* reaction RuCp2* → Ru(Cp)* + (Cp)* on Al/Ru-terminated RuAl(110): rev-vdW-DF2 (remark: this method puts whole depositions too far uphill) reaction energy E$_{rxn}$, non-interacting separate adsorbates -1.96 eV
* acac* + HCOOH* → Hacac* + HCOO* on Ir(100), Hacac: acetylacetone (enol), acac: acetylacetonate: r2SCAN+rVV10//rev-vdW-DF2 (remark: not checked against measurements) reaction energy E$_{rxn}$, non-interacting separate adsorbates -0.76 eV
* dissociation of adsorbed HCHO into adsorbed HCO and H on the Ru(0001) surface precovered with 1.9 MeCp ligands per nm², supercell area of 1.59 nm²: RPBE//rev-vdW-DF2 (remark: not checked against measurements; an adsorbed state may be short-lived) reaction energy E$_{rxn}$, non-interacting separate adsorbates -0.50 eV
* reaction HiPr-amd* → iPr-amd* + H* on Al-terminated Ni2Al3(10-11), HiPr-amd: N,N'-diisopropylacetamidine, iPr-amd: N,N'-diisopropylacetamidinate: rev-vdW-DF2 (remark: not checked against measurements) reaction energy E$_{rxn}$, non-interacting separate adsorbates -0.60 eV
* the reaction cyclo[CH(CH2CH3)CH2CH2CH2CH2]* → cyclo[C(CH2CH3)CH2CH2CH2CH2]* + H* on Rh(100): r2SCAN+rVV10//rev-vdW-DF2 (remark: not checked against measurements) reaction energy E$_{rxn}$, non-interacting separate adsorbates -0.09 eV
* silicon-rich hydrogenated amorphous silicon nitride (SiN:H) with 13% H (modelled as Si52N56H16), reaction Si-H + HBr → Si-Br + H2 of one molecule with one Si-H bond, at one 1.49 Å bond picked as typical, with the attacked Si bonded to 2 H and 2 N, and the leaving H to 1 Si: PBE0-D3(BJ) on r2SCAN+rVV10 geometries (remark: the same calculation in r2SCAN+rVV10 missed its lab check on reaction energies; the glass is a bond-switching model) reaction energy (relative to the gas-phase molecule and pristine glass, by-product in the gas phase, negative if exothermic) -0.60 eV
* elementary step AlH$_3$Br* → AlH$_3$* + Br* on D0₂₃-type ZrAl$_3$(110) with Al termination: r2SCAN+rVV10//rev-vdW-DF2 (remark: this method puts whole depositions too far uphill) reaction energy E$_{rxn}$, non-interacting separate adsorbates -0.36 eV
* β-Si3N4(0001) with 6.0 NH2 and 6.0 NH per nm², etch step (*N)2Si(OH)2 + HF(g) → (*N)SiF(OH)2 + *NH (HF breaking the Si-N back bond; once the site has reacted with 1 H2O; the site also has a dative bond to *NH2), 1.50 nm² cell: HSE06-D3(BJ)//r2SCAN+rVV10 with a CCSD(T) cluster correction (remark: not checked against measurements; includes the relief of any strain from the step before; other bonds change too) energy of reaction (infinitely separated reactants to product) -1.79 eV
* fragmentation of surface-bound CH$_2$C(CH$_2$)NC(CH$_2$)N into CH$_2$C(CH$_2$)N and CH$_2$CN adsorbates on NiSi(010) (Ni and Si in the terminating layer, unit cell edges b < a < c): RPBE//rev-vdW-DF2 (remark: not checked against measurements; the surface itself rearranges) reaction energy E$_{rxn}$, non-interacting separate adsorbates -0.25 eV
* reaction Al(C2H5)* → Al* + C2H5* on Al/Cu-terminated θ-CuAl2(101): rev-vdW-DF2 (remark: this method puts whole depositions too far uphill) reaction energy E$_{rxn}$, non-interacting separate adsorbates 0.07 eV
* hydroxylated α-cristobalite SiO$_2$(101) (single silanols, 4.9 OH/nm²), reaction O-AlBr2* + H2O → O-AlBr(OH)* + HBr (co-reactant's ligand exchange; following O-H* + AlBr3 → O-AlBr2* + HBr; the grafted Al is bonded to one O and one OH of the surface), cell area 1.63 nm²: HSE06-D3(BJ)//r2SCAN+rVV10 (remark: not checked against measurements) overall reaction energy ΔE (isolated reactants → isolated products) 0.65 eV, reaction energy from separated reactants to separated products at the most favorable site found 0.20 eV
* amorphous Na2Si2O5, reaction Na-O + HF → Na-F + H-O of one molecule with one Na-O bond, at one 2.55 Å bond picked for a low transition state, with the attacked Na bonded to 5 O, and the leaving O to 1 Si and 3 Na at angles of 84°, 89° and 161° to the bond: PBE0-D3(BJ) on r2SCAN+rVV10 geometries (remark: the same calculation in r2SCAN+rVV10 missed its lab check on reaction energies; a learned potential made the glass; other bonds change too; the search is unsure in glasses with a metal; the molecule falls apart with no barrier; the attacked bond doesn't fully break) reaction energy relative to the gas-phase molecule and the pristine glass (negative = exothermic) -1.72 eV